Calculations on the hafnium zirconium niobium oxide HfZrNb<sub>2</sub>O<sub>8</sub> [P-4m2] (-1% biaxial strain in the (001) plane) with PBE yield a unit-cell parameter a of 3.550 angstrom, a unit cell dimension c of 10.38 angstrom, a mass per unit volume of 7.409 g cm⁻³, an average nearest-neighbour interatomic distance of 2.044 angstrom, a minimum first-shell coordination distance d<sub>min</sub> of Zr of 2.063 angstrom and a maximum first-shell Zr–neighbour separation r<sub>max</sub> of 2.063 angstrom. With MACE-MPA-0 (machine-learned potential), we obtain for Pb2RuTaO6 [P4/mmm] an average volume per atom of 13.4 Å³ per atom.